Au$_3$VSSe$_3$ [R3m, #160] was studied in HSE12s, where its mean electron mass equals 2.48 m_e.